Simulation summary

crystal & case & functional & remark & initial-state contribution to the In 1s binding energy shift from the average over In atoms in the defect-free film [eV] & defect-induced initial-state shift in the In 1s binding energy of the same atom [eV] \\
\hline
amorphous oxide of In and Zn in the atomic ratio 2:1 & In atom (bonded to 7 O; to 5 O without the defect; 2.31 Å from the defect) at interstitial H (charge -1; as a hydroxyl; nearest metals In at 2.3 Å, Zn at 2.3 Å, In at 2.4 Å, In at 2.5 Å and In at 2.9 Å) & r²SCAN & not checked against measurements; a learned potential made the glass; it may ionize in a larger cell; metals trap two of the electrons, and in HSE06 such forms are almost never as stable as charge +1; includes a lasting rearrangement of the glass; without the cell's charged background, about 0.2 eV higher per unit of positive charge; with the core hole its sign may differ & -0.32 & -0.07 \\
a-In–Ga–Zn–O with cation ratio In:Ga:Zn = 4:1:1 & In atom (bonded to 5 O; to 6 O without the defect; 2.51 Å from the defect) at an O vacancy (charge +2; the missing O was bonded to 3 In and 1 Ga; nearest metals Ga at 2.1 Å, In at 2.5 Å, In at 2.5 Å, In at 2.6 Å and Zn at 2.8 Å) & r²SCAN & not checked against measurements; a learned potential made the glass; without the cell's charged background, about 0.2 eV higher per unit of positive charge; with the core hole its sign may differ & 0.35 & 0.47 \\
underdense amorphous InGaZnO4 of density 4.75 g/cm³ & In atom (bonded to 5 O and 1 H; to 6 O without the defect; 2.12 Å from the defect) at an O vacancy holding one H (charge +1; as H on metal; the missing O was bonded to 3 In; nearest metals In at 1.9 Å, In at 2.1 Å, In at 2.1 Å, Zn at 3.2 Å and Zn at 3.4 Å) & r²SCAN & not checked against measurements; a learned potential made the glass; without the cell's charged background, about 0.2 eV higher per unit of positive charge; with the core hole its sign may differ & 0.60 & 0.71 \\
a-In–Ga–Zn–O with cation ratio In:Ga:Zn = 1:2:1 & In atom (bonded to 5 O; to 6 O without the defect; 3.87 Å from the defect) at interstitial H (charge -1; as H on metal; nearest metals Zn at 1.6 Å, In at 1.9 Å, Ga at 2.8 Å, In at 2.9 Å and In at 2.9 Å) & r²SCAN & not checked against measurements; a learned potential made the glass; usually not the lowest form at this charge; without the cell's charged background, about 0.2 eV higher per unit of positive charge; with the core hole its sign may differ & 0.06 & -0.22 \\
a-In–Ga–Zn–O with cation ratio In:Ga:Zn = 2:1:3 & In atom (bonded to 5 O; 3.03 Å from the defect) at interstitial H (charge +1; as a hydroxyl; nearest metals Zn at 2.5 Å, In at 2.7 Å, In at 2.7 Å, In at 2.7 Å and Zn at 2.9 Å) & r²SCAN & not checked against measurements; a learned potential made the glass; includes a lasting rearrangement of the glass; without the cell's charged background, about 0.2 eV higher per unit of positive charge; with the core hole its sign may differ & 0.03 & 0.10 \\
amorphous oxide of In and Ga in the atomic ratio 1:1 & In atom (bonded to 6 O; 2.73 Å from the defect) at interstitial H (charge +1; as a hydroxyl; nearest metals In at 2.7 Å, In at 2.7 Å, In at 2.7 Å, Ga at 3.0 Å and In at 3.3 Å) & r²SCAN & not checked against measurements; a learned potential made the glass; without the cell's charged background, about 0.2 eV higher per unit of positive charge; with the core hole its sign may differ & 0.03 & -0.19 \\
a-In–Ga–Zn–O with cation ratio In:Ga:Zn = 3:1:1 & In atom (bonded to 5 O; 3.37 Å from the defect) at an O vacancy (charge +2; the missing O was bonded to 2 In and 2 Zn; nearest metals In at 2.0 Å, Zn at 2.3 Å, Zn at 2.3 Å, In at 3.0 Å and Zn at 3.4 Å) & r²SCAN & not checked against measurements; a learned potential made the glass; includes a lasting rearrangement of the glass; without the cell's charged background, about 0.2 eV higher per unit of positive charge; with the core hole its sign may differ & -0.06 & -0.16 \\
In2O3 in the amorphous state & In atom (bonded to 5 O; 3.73 Å from the defect) at an O vacancy holding two H (charge 0; as two H on metals; the missing O was bonded to 4 In; nearest metals In at 1.8 Å, In at 2.4 Å, In at 2.5 Å, In at 3.1 Å and In at 3.7 Å) & r²SCAN & not checked against measurements; a learned potential made the glass; with the core hole its sign may differ & 0.01 & 0.05 \\
a-In–Ga–Zn–O with cation ratio In:Ga:Zn = 4:2:3 & In atom (bonded to 4 O; to 5 O without the defect; 3.89 Å from the defect) at an O vacancy (charge +2; the missing O was bonded to 1 In, 1 Ga and 2 Zn; nearest metals Zn at 2.1 Å, In at 2.5 Å, Ga at 2.6 Å, Zn at 2.7 Å and Zn at 3.5 Å) & r²SCAN & not checked against measurements; a learned potential made the glass; includes a lasting rearrangement of the glass; without the cell's charged background, about 0.2 eV higher per unit of positive charge; with the core hole its sign may differ & 0.14 & 0.03 \\
amorphous In-Ga-Zn oxide (In:Ga:Zn = 10:1:1) & In atom (bonded to 6 O; 3.44 Å from the defect) at an O vacancy holding one H (charge +1; as H on metal; the missing O was bonded to 3 In; nearest metals In at 2.1 Å, In at 2.2 Å, In at 2.3 Å, In at 3.5 Å and In at 3.8 Å) & r²SCAN & not checked against measurements; a learned potential made the glass; without the cell's charged background, about 0.2 eV higher per unit of positive charge; with the core hole its sign may differ & -0.49 & 0.07 \\
a-In–Ga–Zn–O with cation ratio In:Ga:Zn = 5:1:6 & In atom (bonded to 6 O; to 5 O without the defect; 3.46 Å from the defect) at interstitial H (charge -1; as a hydroxyl; nearest metals Zn at 2.4 Å, Zn at 2.5 Å, Zn at 2.5 Å, Ga at 2.7 Å and In at 2.8 Å) & r²SCAN & not checked against measurements; a learned potential made the glass; it may ionize in a larger cell; metals trap two of the electrons, and in HSE06 such forms are almost never as stable as charge +1; includes a lasting rearrangement of the glass; without the cell's charged background, about 0.2 eV higher per unit of positive charge; with the core hole its sign may differ & 0.36 & 0.26 \\
amorphous oxide of In and Ga in the atomic ratio 1:5 & In atom (bonded to 5 O; 3.96 Å from the defect) at an O vacancy holding two H (charge +2; as one H on metal and a hydroxyl; the missing O was bonded to 3 Ga; nearest metals Ga at 2.0 Å, Ga at 2.2 Å, Ga at 2.6 Å, Ga at 3.2 Å and Ga at 3.4 Å) & r²SCAN & not checked against measurements; a learned potential made the glass; without the cell's charged background, about 0.2 eV higher per unit of positive charge; with the core hole its sign may differ & 0.22 & 0.21 \\
a-In–Ga–Zn–O with cation ratio In:Ga:Zn = 2:2:1 & In atom (bonded to 6 O; 3.83 Å from the defect) at interstitial H (charge +1; as a hydroxyl; nearest metals Ga at 2.4 Å, In at 2.5 Å, Ga at 2.5 Å, Zn at 2.6 Å and Ga at 2.9 Å) & r²SCAN & not checked against measurements; a learned potential made the glass; without the cell's charged background, about 0.2 eV higher per unit of positive charge; with the core hole its sign may differ & 0.07 & 0.25 \\
a-In–Ga–Zn–O with cation ratio In:Ga:Zn = 3:1:2 & In atom (bonded to 6 O; 3.67 Å from the defect) at an O vacancy holding one H (charge -1; as H on metal; the missing O was bonded to 2 In, 1 Ga and 1 Zn; nearest metals Ga at 1.9 Å, Zn at 1.9 Å, In at 2.1 Å, In at 2.3 Å and In at 3.7 Å) & r²SCAN & not checked against measurements; a learned potential made the glass; metals trap two of the electrons, and in HSE06 such forms are almost never as stable as charge +1; without the cell's charged background, about 0.2 eV higher per unit of positive charge; with the core hole its sign may differ & 0.34 & 0.17 \\
amorphous In-Ga oxide (In:Ga = 3:1) & In atom (with a share of the trapped electrons; neighbours O at 2.14, 2.17, 2.19 and 2.22 Å; nearest metal In at 2.71 Å; 3.7 Å from the defect) at an O vacancy holding one H (charge -1; as H on metal; the missing O was bonded to 2 In and 2 Ga; nearest metals Ga at 2.0 Å, In at 2.2 Å, In at 2.4 Å, Ga at 2.5 Å and Ga at 3.3 Å) & r²SCAN & not checked against measurements; a learned potential made the glass; it may ionize in a larger cell; metals trap two of the electrons, and in HSE06 such forms are almost never as stable as charge +1; includes a lasting rearrangement of the glass; without the cell's charged background, about 0.2 eV higher per unit of positive charge; with the core hole its sign may differ & 0.00 & 0.54 \\
a-In–Ga–Zn–O with cation ratio In:Ga:Zn = 1:3:2 & In atom (with a share of the trapped electrons; neighbours O at 2.08, 2.19 and 2.37 Å; nearest metal Ga at 2.71 Å; 2.96 Å from the defect) at an O vacancy holding one H (charge -1; as H on metal; the missing O was bonded to 1 In and 2 Ga; nearest metals Ga at 1.8 Å, Ga at 2.0 Å, Ga at 2.8 Å, In at 3.0 Å and Zn at 3.3 Å) & r²SCAN & not checked against measurements; a learned potential made the glass; metals trap two of the electrons, and in HSE06 such forms are almost never as stable as charge +1; includes a lasting rearrangement of the glass; without the cell's charged background, about 0.2 eV higher per unit of positive charge; with the core hole its sign may differ & 0.29 & -0.14 \\
amorphous oxide of In and Zn in the atomic ratio 5:1 & In atom (bonded to 7 O; to 6 O without the defect; 3.97 Å from the defect) at an O vacancy holding two H (charge +2; as one H on metal and a hydroxyl; the missing O was bonded to 3 In; nearest metals In at 2.1 Å, In at 2.1 Å, In at 2.3 Å, In at 3.4 Å and In at 3.6 Å) & r²SCAN & not checked against measurements; a learned potential made the glass; includes a lasting rearrangement of the glass; without the cell's charged background, about 0.2 eV higher per unit of positive charge; with the core hole its sign may differ & 0.65 & 0.07 \\
a-In–Ga–Zn–O with cation ratio In:Ga:Zn = 2:1:1 & In atom (bonded to 5 O; 3.53 Å from the defect) at an O vacancy (charge +2; the missing O was bonded to 2 In and 1 Zn; nearest metals In at 2.2 Å, Zn at 2.4 Å, In at 2.4 Å, In at 3.1 Å and Zn at 3.2 Å) & r²SCAN & not checked against measurements; a learned potential made the glass; without the cell's charged background, about 0.2 eV higher per unit of positive charge; with the core hole its sign may differ & 0.05 & -0.22 \\
amorphous oxide of In and Zn in the atomic ratio 1:3 & In atom (bonded to 6 O; to 5 O without the defect; 3.31 Å from the defect) at an O vacancy holding one H (charge -1; as H on metal; the missing O was bonded to 4 Zn; nearest metals Zn at 1.3 Å, Zn at 1.7 Å, Zn at 1.7 Å, Zn at 2.8 Å and In at 3.3 Å) & r²SCAN & not checked against measurements; a learned potential made the glass; it may ionize in a larger cell; metals trap two of the electrons, and in HSE06 such forms are almost never as stable as charge +1; includes a lasting rearrangement of the glass; without the cell's charged background, about 0.2 eV higher per unit of positive charge; with the core hole its sign may differ & 0.01 & -0.04 \\
a-In–Ga–Zn–O with cation ratio In:Ga:Zn = 2:1:2 & In atom (bonded to 6 O; to 5 O without the defect; 2.71 Å from the defect) at interstitial H (charge -1; as a hydroxyl; nearest metals Zn at 2.6 Å, In at 2.7 Å, In at 2.7 Å, In at 2.8 Å and Zn at 3.0 Å) & r²SCAN & not checked against measurements; a learned potential made the glass; metals trap two of the electrons, and in HSE06 such forms are almost never as stable as charge +1; includes a lasting rearrangement of the glass; without the cell's charged background, about 0.2 eV higher per unit of positive charge; with the core hole its sign may differ & -0.34 & -0.55 \\
a-In–Ga–Zn–O with cation ratio In:Ga:Zn = 1:1:4 & In atom (bonded to 6 O; 2.67 Å from the defect) at an O vacancy (charge +2; the missing O was bonded to 1 In, 1 Ga and 2 Zn; nearest metals Zn at 1.7 Å, Zn at 2.1 Å, Ga at 2.3 Å, In at 2.7 Å and Zn at 3.1 Å) & r²SCAN & not checked against measurements; a learned potential made the glass; without the cell's charged background, about 0.2 eV higher per unit of positive charge; with the core hole its sign may differ & -0.13 & -0.12 \\
amorphous In-Zn oxide (In:Zn = 1:5) & In atom (bonded to 5 O; 2.66 Å from the defect) at an O vacancy holding two H (charge +2; as one H on metal and a hydroxyl; the missing O was bonded to 3 In; nearest metals In at 2.1 Å, In at 2.2 Å, In at 2.9 Å, Zn at 3.5 Å and In at 3.6 Å) & r²SCAN & not checked against measurements; a learned potential made the glass; without the cell's charged background, about 0.2 eV higher per unit of positive charge; with the core hole its sign may differ & 0.12 & 0.25 \\